Calculated properties

- In-site Ti with added H close to the a-HfO2/a-In2O3 interface, a-In2O3 side of interface 1, d = 3.0 Å: HISS (remark: one site in one model; its depth differs with its charge; not checked against measurements) detachment energy of hydrogen as a free atom when the Fermi level lies at the valence band edge of amorphous In2O3 5.94 eV, binding energy of H relative to a free H atom (positive if bound), Fermi level at midgap of amorphous In2O3 4.46 eV
- O-site C with added H close to the a-SiO2/a-InGaZnO4 interface, a-SiO2 side of interface 1, d = 1.2 Å: HSE06 hybrid DFT (remark: one site in one model; includes a wider rearrangement of the stack; an unsure charge correction; the passivant doesn't stay bonded at the defect; not checked against measurements) binding energy of H relative to a free H atom (positive if bound), Fermi level at midgap of amorphous InGaZnO4 3.60 eV